* tetragonal Sn2InAu (space group P4mm, No. 99): r2SCAN density of states within about 0.2 eV of the Fermi level 0.434 states/eV per atom, mean Fermi velocity 9.498 10⁵ m/s, Drude plasma energy (mean over directions) 8.830 eV, Drude plasma energy (in the basal plane) 9.201 eV, Drude plasma energy (along c) 8.037 eV, resistivity times mean free path, ρλ (mean over directions) 8.476 10⁻¹⁶ Ω m²
* La2Mn2O3Te2 (space group I4/mmm), -1.6% biaxial strain in the (100) plane: PBEsol lowest optical phonon at the zone centre (negative if imaginary) 55.92 cm⁻¹
* orthorhombic TaTi2Mg (space group Cmmm, No. 65): PBEsol density of states within about 0.2 eV of the Fermi level 1.179 states/eV per atom, mean Fermi velocity 2.501 10⁵ m/s, shear modulus (Hill average) 38.80 GPa, Young's modulus (Hill average) 102.7 GPa, Drude plasma energy (mean over directions) 3.995 eV, resistivity times mean free path, ρλ (mean over directions) 10.62 10⁻¹⁶ Ω m²
* orthorhombic AgHS (space group Aem2, No. 39), ε_biax = +1.5% in the (100) plane, all other strains zero: LC-ωPBE theoretical band gap 7.97 eV
* Mn6SiGe2 (space group P-62m): r2SCAN lowest optical phonon at the zone centre (negative if imaginary) 142.0 cm⁻¹
* orthorhombic Al2GaInN4 (space group Pmm2, No. 25): MS1 formation energy -0.80 eV per atom
* Cu2TlAlSeS3 (space group P1): PBEsol formation energy -0.50 eV per atom
* AlSiTe (space group R-3m): rev-vdW-DF2 (remark: doubtful: two programs disagree under rev-vdW-DF2) lattice thermal conductivity along the c axis at 300 K 2.288 W/(m K)